Calculated properties

BaPbSn2S6 (P4/mmm, #123) by SevenNet-l3i5 (machine-learned potential) => atomic volume 25.8 Å3/atom
BAl3Sb2As2 (Amm2, #38) by r2SCAN+D3(BJ) => speed of sound (shear waves, polycrystal) 3.204 km s⁻¹, Θ_D (elastic) 371.6 K
CoCrGe2 (P2_1, #4) by PBEsol (remark: doubtful: it includes the strain energy of another functional's geometry) => formation energy from the elements -0.12 eV atom⁻¹
MoSiC2 (P3m1, #156) by PET-OMat-S (machine-learned potential) => lowest zone-center optical phonon frequency (negative if imaginary) 139.1 cm⁻¹
PbSi5 (P3m1, #156) by r²SCAN => atomic volume 22.9 Å3/atom
MgGe2PbO5 (P3m1, #156) by optB88-vdW (remark: doubtful: it includes the strain energy of another functional's geometry) => formation energy from the elements -1.30 eV atom⁻¹
MgCd3Zn4O8 (P3m1, #156), +1% (0001) biaxial strain by revPBE+D3(BJ) => calculated electronic band gap 0.61 eV
CuMnO2 (P-1), +1.5% uniaxial strain along [001] by PBE => net magnetization 0.00 μ_B/atom